{"formula": "YMnF7", "sg": "P21/c", "xc": "r2SCAN+U", "cell volume per atom [Å^3/atom]": 13.0}
{"formula": "Ti3V13", "sg": "Amm2", "xc": "DFT (r2SCAN)", "cell volume per atom [Å^3/atom]": 14.5}